a C dangling bond (backed by three Si) near the interface of SiO2 on the polar faces of 4H-SiC (model 3), 0.8 Å into the 4H-SiC from interface 2, the C face, (000-1), of 4H-SiC against SiO2, total charge +1, reaction: C-H + H in a bond of the channel → bare C + H2 / DFT-r2SCAN (remark: one path at one site in one model; the bonds that change differ from those named; a lower spin state wasn't relaxed; the same calculation in HSE06 missed its lab check) / ΔEIS vs. neutral dangling bond, gas-phase H2 and a hole at the 4H-SiC valence band maximum: -1.35 eV / ΔE (final state − neutral dangling bond − gas-phase H2 − hole at 4H-SiC valence-band maximum): 0.39 eV